Simulation summary

hydroxylated monoclinic HfO2(-111) surface (2.3 terminal OH/nm², 2.3 bridging OH/nm²), surface Hf atom (bonded to 6 O, and to O of the adsorbate; 1.9 Å below the adsorbate-free surface's top heavy atom) beside the adsorbed product of the step O-Ta(NMe2)4* + H2O → O-Ta(NMe2)3(OH)* + HNMe2 (earlier: Ta(NMe2)5 binds at O-H and loses NMe2 as HNMe2), adsorbed at a surface density of 0.76 × 10¹⁴ per cm² by r2SCAN ΔSCF on r2SCAN+rVV10 geometries (remark: its lab check passed, but had no case like this; the product may have lower forms; less sure for a transition metal in a compound) => Hf 4f7/2 BE shift from the substrate signal -0.01 eV, initial-state Hf 4f7/2 chemical shift referenced to the substrate signal -0.05 eV, Hf 4f7/2 final-state shift vs. the substrate line 0.04 eV
α-AlF3(01-12), five-coordinated site, reaction Al(tfac)2* + F* + Htfac(g) → Al(tfac)3* + HF(g) (tfac = trifluoroacetylacetonate) at a top Al atom (originally bonded to 5 F), in-plane supercell area: 1.92 nm2 by HSE06-D3(BJ)//r2SCAN+rVV10 (remark: not checked against measurements; a state may be metastable; crowded by its periodic images) => reaction energy of the ligand's uptake 1.23 eV
β-silicon nitride, Ag substitutional on Si (Ag_Si), charge -1, spin 1, about Cs symmetry, nucleus: N with 2 Si at 1.64 to 1.66 Å and 1 Ag at 2.02 Å, 2.02 Å from the atom with the most spin, mean of 2 alike by DFT-HSE06 => smallest-magnitude principal value of the ¹⁴N hyperfine tensor 1.62 MHz, principal component of A(¹⁴N) with the second-largest magnitude 5.50 MHz, A(¹⁴N) principal value (largest in magnitude) 11.8 MHz, core-polarization contribution to the ¹⁴N isotropic hyperfine coupling constant -4.36 MHz
cyclo[C(CHCH3)CHCHCHCH](ads) on CoSi2(110), Co/Si-terminated by detailed balance with unit sticking on r2SCAN+rVV10//rev-vdW-DF2 (remark: the same calculation in rev-vdW-DF2 missed its lab check on binding energies) => log10 of the desorption rate constant in s⁻¹ at 200 °C -7.1, log10 of the desorption rate constant in s⁻¹ at 300 °C -2.3, log10 of the desorption rate constant in s⁻¹ at 400 °C 1.0
amorphous InZnO_x (In/Zn = 1/1), Zn atom (bonded to 4 O; 2.70 Å from the defect) at an O vacancy with one H 2.2 Å away (charge -1; as H on metal; the missing O was bonded to 2 In and 1 Zn; the metals nearest to the vacant site are Zn at 1.7 Å, In at 1.7 Å, In at 1.9 Å, Zn at 3.1 Å and Zn at 3.5 Å) by LAK on r2SCAN geometries (remark: such values missed their lab check; a learned potential made the glass; it may ionize in a larger cell; metals trap two of the electrons, and in HSE06 such forms are almost never as stable as charge +1) => zinc-67 quadrupolar coupling C_Q -17.1 MHz
diffusion of the pair of substitutional In and a vacancy on Ni sites in bulk CsCl-type NiAl by RPBE (remark: not checked against measurements) => barrier to migration 2.35 eV
Ca/O co-substituted zinc-blende Al0.75Sc0.25N with cation-site Ca and anion-site O fractions of 2.08% and 2.08% respectively, unstressed, disorder represented by a single Al35Sc12CaN47O quasirandom cell by r2SCAN+rVV10 => average Bader charge per Al atom 2.48 e, average Bader charge per Sc atom 1.86 e, average Bader charge per Ca atom 1.42 e, average Bader charge per N atom -2.32 e, average Bader charge per O atom -1.65 e
tetragonal (P42/nmc) ZrO2:Y,H with Y at a cation-site fraction of 6.25% and H at an anion-site fraction of 3.12%, unstressed, disorder represented by a single Zr30Y2O62H2 quasirandom cell by DFT-HSE06 (remark: not checked against measurements) => calculated E_gap (counting any defect levels) 5.38 eV
amorphous multicomponent oxide with In, Ga and Zn cations in a mole ratio of 1:3:2, Zn atom (with a share of the trapped electrons; neighbours O at 1.93, 1.98 and 2.05 Å; nearest metal In at 2.56 Å; 2.19 Å from the defect) at an O vacancy holding one H (charge -1; as H on metal; the missing O was bonded to 2 In, 1 Ga and 1 Zn; nearest metals Ga at 2.1 Å, In at 2.2 Å, Zn at 2.2 Å, In at 2.4 Å and Zn at 3.2 Å) by DFT-r2SCAN (remark: a learned potential made the glass; it may ionize in a larger cell; metals trap two of the electrons, and in HSE06 such forms are almost never as stable as charge +1) => excess s-electron population in the atomic sphere over that of the same atom in the absence of the defect 0.10
SiF3 adsorbed on Si-terminated Mo3Si(110) precovered with 14.8 F per nm², 1.35 nm² cell by RPBE//rev-vdW-DF2 (remark: the same calculation in rev-vdW-DF2 missed its lab check on clean surfaces; the surface itself rearranges; the layer rearranges into a higher form than its reference, and a lower one may exist; the layer has a lower arrangement that the search missed; may include a further rebuilding of the surface) => formation energy (gas-phase references: HF, SiH4, H2) -2.38 eV, E_ads − E_ads(clean surface), positive if weaker 1.40 eV
amorphous InZnO_x (In/Zn = 1/2), O atom (bonded to 3 In and 1 Zn; 2.34 Å from the defect) at interstitial H (charge -1; as H on metal; nearest metals Zn at 1.7 Å, Zn at 2.0 Å, In at 2.0 Å, In at 2.8 Å and Zn at 3.3 Å) by HSE06 on r2SCAN geometries (remark: such values missed their lab check; a learned potential made the glass; it may ionize in a larger cell; usually not the lowest form at this charge) => oxygen-17 quadrupolar coupling C_Q 2.36 MHz
HF/H3O⁺ pathway for Si–O cleavage of the SiO_xN_y model cluster Si(OH)3-OSi(NH2)3 in water, associative reaction path, 1 M etchant as a preformed complex, 3 added explicit waters by ωB97M-V/SMD//B3LYP-D4 (remark: this method missed its lab check) => largest free energy barrier at 25 °C measured from the reactants or any preceding minimum 29.8 kJ/mol, log10 of the Eyring rate constant per bond (s⁻¹) at 25 °C and 1 M preassociated etchant 7.6
aqueous cleavage of the Sn-O bond of Sn(OH)3-OSn(OH)2CH3 (a cluster model of a tin-oxo resist) by acid hydrolysis with H3O⁺, extra explicit H2O: 3, etchant: 1 mol/L, reaction type: hydrolysis by r2SCAN-D4/SMD//B3LYP-D4 (remark: this method missed its lab check; includes the metal's uptake of water; the metal may hold too few waters; forms with a further bridge, which can be much lower, were left out) => ΔGRC relative to isolated reactants (T = 25 °C) -70.6 kJ/mol, relative Gibbs free energy of the Sn–O cleavage TS at 25 °C (separated reactants = 0) -39.0 kJ/mol, ΔGPC relative to isolated reactants (T = 25 °C) -59.3 kJ/mol
hydroxylated β-Ga2O3(010) (5.8 terminal OH/nm², 5.8 bridging OH/nm²), O atom (bonded to H and C, and to Ga of the surface; donating 2 H bonds to O) of intact adsorbed MeOH, adsorbed at a surface density of 0.73 × 10¹⁴ per cm² by HSE06 ΔSCF on r2SCAN+rVV10 geometries (remark: not checked against measurements) => ΔBE(O 1s) vs. O bonded to H and C in MeOH(g) -0.38 eV
hafnium (space group P63/mmc), diffusion of interstitial Li by PBEsol on r2SCAN geometries (remark: not checked against measurements; activation energies built on it missed their lab check) => migration barrier Em (∥ [001]) 0.21 eV, Em (3D) 0.61 eV
ruthenium monosilicide (space group Pm-3m), diffusion of interstitial Ga by DFT-r2SCAN (remark: not checked against measurements; sensitive to the numerical settings) => Em (3D) 1.38 eV, formation energy of the highest transition state for Ga migration, referenced to bulk Ga 8.09 eV, interstitial migration energy Em along a path that never takes a substitutional site 1.27 eV
gallium arsenide, Ru at an interstitial site (Ru_i), total magnetization (μB): 0 for q = +2, 1 for q = +1 by r2SCAN + one-dimensional multiphonon theory with HSE06 coupling (remark: the carrier changes its orbital on the way; other routes probably dominate; such values missed their lab check badly, and real capture can be far faster) => hole-capture cross section of the +1 charge state at 300 K, direct multiphonon process 4.1e-19 cm²
Si dangling bond (backed by one Ge, one O and one Si) with added SH near the interface of HfO2/SiO2 on Si0.5Ge0.5(001) strained to Si, 0.6 Å from interface 1 into the Si0.5Ge0.5, whose upper (001) face abuts SiO2 by HISS (remark: one site in one model; the site was built around H, so may be tight; a lower structure may be missing; not checked against measurements) => SH-radical binding energy (bound if >0), q = 0 before and after binding 2.82 eV, SH dissociation energy to the free SH radical, Fermi level at the valence-band edge of Si0.5Ge0.5 2.77 eV, passivation energy relative to a free SH radical (positive for binding), mid-gap Fermi level in Si0.5Ge0.5 2.82 eV, binding energy relative to the gas-phase SH radical (positive when bound), Fermi energy at the CBM of Si0.5Ge0.5 2.82 eV
amorphous In-Ga-Zn oxide (In:Ga:Zn = 2:1:2), Zn atom (bonded to 5 O; to 4 O without the defect; 2.71 Å from the defect) at an O vacancy holding one H (charge -1; as H on metal; the missing O was bonded to 2 In and 2 Zn; nearest metals In at 2.0 Å, Zn at 2.0 Å, In at 2.1 Å, Zn at 2.3 Å and Ga at 3.4 Å) by DFT-r2SCAN (remark: not checked against measurements; a learned potential made the glass; it may ionize in a larger cell; metals trap two of the electrons, and in HSE06 such forms are almost never as stable as charge +1; without the cell's charged background, about 0.2 eV higher per unit of positive charge; with the core hole its sign may differ) => Zn 1s binding energy shift in the initial-state approximation, relative to the Zn mean in the pristine film 0.24 eV, initial-state Zn 1s core-level binding energy shift relative to the same atom in the defect-free structure 0.10 eV
amorphous multicomponent oxide with In, Ga and Zn cations in a mole ratio of 5:1:3, O atom (bonded to 2 In and 2 Zn; 2.75 Å from the defect) at an O vacancy holding one H (charge +1; as H on metal; the missing O was bonded to 2 In and 2 Zn; nearest metals In at 1.9 Å, Zn at 2.0 Å, Zn at 2.4 Å, In at 2.6 Å and Ga at 3.5 Å) by LAK on r2SCAN geometries (remark: such values missed their lab check; a learned potential made the glass) => oxygen-17 quadrupolar coupling C_Q 2.43 MHz
Ir(111) (clean surface), ordered monolayer of the amine C4H11N (R-NH2 → RNH2*, R = butyl), molecular coverage 3.93 nm⁻², 1 per periodic cell by rev-vdW-DF2 (remark: this kind of calculation missed its lab check; such tilts were far too large) => inclination of the molecular tails to the surface normal 54 °
clean bixbyite Y2O3(111), reaction YCl3(en)* + 3 H* (on O) → Y vacancy holding 3 H + YCl3(en)(g) (en = ethylenediamine) at a top Y atom (originally bonded to 5 O), in-plane supercell area: 1.94 nm2 by HSE06-D3(BJ)//r2SCAN+rVV10 (remark: not checked against measurements; a state may be metastable) => desorption energy of the volatile etch product 6.35 eV
reaction Rh(Me-amd)(CO)2* → Rh(CO)2* + Me-amd* on Rh(111) precovered with 1.9 Me-amd per nm², 1.57 nm² cell, Me-amd: N,N'-dimethylacetamidinate by optB88-vdW//rev-vdW-DF2 (remark: the same calculation in rev-vdW-DF2 missed its lab check on clean surfaces' barriers; the saddle has no imaginary mode on a rigid slab; the saddle is mainly another motion than the bond's breaking; it binds differently on the clean surface) => ΔEa,app (covered − clean), with gas-phase reference states -0.13 eV
oxygen interstitial near the heterointerface of an amorphous HfO2 film on amorphous InGaZnO4, at a depth of 5.5 Å in amorphous HfO2 from interface 2, bonded to 2 Hf + 1 O for q = +2 and to 3 Hf for q = -2 by DFT-HSE06 (remark: one site in one model; the defect moves or rebonds away from this site; not converged with the cell's size; this method missed its lab check) => (0/-2) charge transition level above the a-InGaZnO4 VBM 2.11 eV, energy from the 0/-2 transition level up to the amorphous InGaZnO4 CBM 0.51 eV, (0/-2) charge transition level above the a-HfO2 VBM 1.73 eV, energy from the 0/-2 transition level up to the amorphous HfO2 CBM 3.83 eV